Calculated properties

When substitutional Sb on the Ce site in ceria (CeO2) (Fm-3m) is calculated with DFT-r2SCAN (remark: this charge state isn't settled), the Bader charge on Sb for defect charge state q = -1 is 2.12 e.
When Sb on Zn's site in Zn2SnO4 (P4122) (on the 4c site with 4 O neighbours at a mean 1.99 Å) is calculated with DFT-r2SCAN, the Bader charge on Sb for defect charge state q = +3 is 2.89 e, the Bader charge on Sb for defect charge state q = +2 is 2.43 e and the Bader charge on Sb for defect charge state q = +1 is 2.04 e.
We ran r2SCAN+rVV10 on substitutional Sb on the Zn site in ZnTe (F-43m) and found that its Bader charge on Sb for defect charge state q = +2 is 0.61 e, its Bader charge on Sb for defect charge state q = +1 is 0.61 e, its Bader charge on Sb for defect charge state q = 0 is 0.39 e, its Bader charge on Sb for defect charge state q = -1 is 0.25 e and its Bader charge on Sb for defect charge state q = -2 is -0.02 e.
When substitutional Sb on the Zr site in t-ZrO2 is calculated with DFT-r2SCAN, the Bader charge on Sb for defect charge state q = +1 is 3.06 e and the Bader charge on Sb for defect charge state q = -1 is 2.10 e.
We ran r2SCAN+rVV10 on the reaction Sb (adatom) + P (top layer) → Sb (top layer) + P (adatom) (incorporation of an adatom) on clean InP(110) surface (cell area 1.47 nm²) (remark: includes a rearrangement of the surface; charges from the smooth valence density) and found that its Bader charge of the Sb atom (in the top layer) is -0.36 e.
We ran r2SCAN+rVV10 on substitutional Sb on the Al site in ordered In0.75Al0.25As (P-43m) (alloy with ordered site occupancies) and found that its Bader charge on Sb for defect charge state q = +2 is 0.62 e, its Bader charge on Sb for defect charge state q = +1 is 0.62 e and its Bader charge on Sb for defect charge state q = 0 is 0.63 e.
When Sb on S's site in wurtzite CdS (P63mc) is calculated with r2SCAN+rVV10, the Bader charge on Sb for defect charge state q = +3 is 0.65 e and the Bader charge on Sb for defect charge state q = -1 is -0.56 e.
When Sb on Se's site in GeAsSe (Pnna) is calculated with r2SCAN+rVV10, the Bader charge on Sb for defect charge state q = +1 is 0.41 e, the Bader charge on Sb for defect charge state q = 0 is 0.22 e and the Bader charge on Sb for defect charge state q = -1 is 0.00 e.
We ran DFT-r2SCAN on substitutional Sb on the Si site in ordered Ge0.25Si0.75 (P-4m2) (ordered alloy, 2g site coordinated by 2 Si and 2 Ge, mean distance 2.38 Å) (remark: may be far off, from a poor partition) and found that its Bader charge on Sb for defect charge state q = +1 is -0.19 e.
We ran DFT-r2SCAN on Sb on Mg's site in rutile MgF2 (P42/mnm) and found that its Bader charge on Sb for defect charge state q = -3 is -0.58 e.
When substitutional Sb on the La site in rhombohedral AlLaO3 is calculated with DFT-r2SCAN, the Bader charge on Sb for defect charge state q = +2 is 2.84 e and the Bader charge on Sb for defect charge state q = 0 is 1.95 e.
When substitutional Sb on the W site in tungstenite (WS2) (P63/mmc) is calculated with r2SCAN+rVV10, the Bader charge on Sb for defect charge state q = 0 is 1.52 e, the Bader charge on Sb for defect charge state q = -1 is 1.54 e and the Bader charge on Sb for defect charge state q = -2 is 1.37 e.